We ran RPBE//r2SCAN+rVV10 on the etch step (*O)SiCl3 + Cl2(g) → *OCl + SiCl4(g) (Cl2 breaking the last Si-O back bond; once the site has reacted with 2 HCl) on amorphous SiO2 with 4.1 OH per nm² (at the Si that starts bonded to O at 1.61, Cl at 2.01, Cl at 2.03 and Cl at 2.04 Å, whose 1.61 Å bond breaks, 1.45 nm² cell) (remark: not checked against measurements; one patch of a glass that a learned potential made; one site of one small amorphous model; the surface is metastable, as it has a lower form) and found that its reactant adsorption energy (negative if bound) is 0.07 eV, its ΔE_rxn with reactants and products at infinite separation is 1.06 eV, its energy of reaction for the most favourable site examined, with reactants and products at infinite separation is 1.00 eV, its reaction energy before product desorption (relative to isolated reactants) is 1.25 eV and its desorption energy of the gas-phase product is -0.18 eV.